First-principles data

An O atom (bonded to 2 Ga and 1 Zn; 2.82 Å from the defect) (the lower in coupling of 2 such) at an O vacancy holding one H (charge -1; as H on metal; the missing O was bonded to 2 Ga and 1 Zn; nearest metals Ga at 1.6 Å, Zn at 1.6 Å, Ga at 1.9 Å, Zn at 3.6 Å and Ga at 3.8 Å) in a-InGaZnO4 was studied in HSE06 on r2SCAN geometries (remark: such values missed their lab check; a learned potential made the glass; metals trap two of the electrons, and in HSE06 such forms are almost never as stable as charge +1; includes a lasting rearrangement of the glass; the sign means little, as η is near 1), where its quadrupole coupling C_Q of ¹⁷O equals -3.55 MHz. An O atom (bonded to 3 In and 1 Ga; 3.84 Å from the defect) at interstitial H (charge -1; as a hydroxyl; nearest metals In at 2.6 Å, In at 2.6 Å, In at 2.6 Å, In at 2.7 Å and In at 3.4 Å) in non-crystalline In–Ga–Zn oxide with [In]:[Ga]:[Zn] = 10:1:1 was studied in DFT (r2SCAN) (remark: such values missed their lab check; a learned potential made the glass; it may ionize in a larger cell; metals trap two of the electrons, and in HSE06 such forms are almost never as stable as charge +1), where its quadrupole coupling C_Q of ¹⁷O equals 2.39 MHz and its field-gradient asymmetry η equals 0.87. Within HSE06 on r2SCAN geometries, an O atom (bonded to 1 In and 3 Zn at 1.98 to 2.27 Å) in amorphous In-Zn oxide (In:Zn = 1:3) (defect-free, quenched sample 4) (remark: such values missed their lab check; a learned potential made the glass) is found to have a quadrupole coupling C_Q of ¹⁷O of 2.09 MHz. Within HSE06 on r2SCAN geometries, an O atom (bonded to 3 Ga; to 4 Ga without the defect; 2.45 Å from the defect) at an O vacancy holding one H (charge -1; as H on metal; the missing O was bonded to 4 Ga; nearest metals Ga at 1.2 Å, Ga at 1.5 Å, Ga at 3.2 Å, Ga at 3.4 Å and Ga at 3.4 Å) in amorphous Ga2O3 (remark: such values missed their lab check; a learned potential made the glass; metals trap two of the electrons, and in HSE06 such forms are almost never as stable as charge +1) is found to have a quadrupole coupling C_Q of ¹⁷O of 5.50 MHz. Within LAK on r2SCAN geometries, an O atom (bonded to 2 In and 2 Zn; 3.85 Å from the defect) at interstitial H (charge -1; as H on metal; nearest metals Zn at 1.7 Å, In at 1.8 Å, Zn at 2.5 Å, In at 2.8 Å and Zn at 3.3 Å) in amorphous oxide of In and Zn in the atomic ratio 1:1 (remark: such values missed their lab check; a learned potential made the glass; usually not the lowest form at this charge) is found to have a quadrupole coupling C_Q of ¹⁷O of -2.34 MHz. Within r2SCAN with semicore states, an O atom (bonded to 4 In at 2.08 to 2.54 Å) in amorphous oxide of In and Ga in the atomic ratio 3:1 (defect-free, quenched sample 4) (remark: such values missed their lab check; a learned potential made the glass) is found to have a quadrupole coupling C_Q of ¹⁷O of -2.02 MHz. Within DFT (r2SCAN), an O atom (bonded to 3 In and 1 Ga; to 2 In and 1 Ga without the defect; 3.46 Å from the defect) at interstitial H (charge +1; as a hydroxyl; nearest metals Zn at 2.5 Å, In at 2.5 Å, Ga at 2.6 Å, Zn at 2.7 Å and Zn at 3.0 Å) in non-crystalline In–Ga–Zn oxide with [In]:[Ga]:[Zn] = 5:1:6 (remark: such values missed their lab check; a learned potential made the glass; includes a lasting rearrangement of the glass) is found to have a quadrupole coupling C_Q of ¹⁷O of -3.69 MHz and a field-gradient asymmetry η of 0.38. An O atom (bonded to 3 Ga; 3.70 Å from the defect) at interstitial H (charge +1; as a hydroxyl; nearest metals Ga at 2.5 Å, Ga at 2.5 Å, Zn at 2.5 Å, Zn at 2.5 Å and Ga at 2.6 Å) in amorphous oxide of Ga and Zn in the atomic ratio 5:1 was studied in LAK on r2SCAN geometries (remark: such values missed their lab check; a learned potential made the glass; includes a lasting rearrangement of the glass), where its quadrupole coupling C_Q of ¹⁷O equals 5.00 MHz.